Calculated properties

1. W2S3Se (P2/m), sheet, 1 layer: PBE+D3(BJ) (remark: doubtful) ionization potential 5.30 eV
2. Al2PAs (R3m), (11-20) surface, 7.9 Å film: WC ionization potential 5.68 eV